## Cu5Au6 (123) (#71)
RPBE results
surface energy: 0.69 J m-2

## cadmium aluminate (#160), non-spin-polarized
DFT (r2SCAN) results
calculated energy band gap: 2.99 eV